Calculations on Sn$_{2}$Ti$_{10}$C$_{9}$ (P$\bar{3}$m1) (face: (0 1 8)) with r2SCAN yield a share of the equilibrium shape on {018} of 30 %.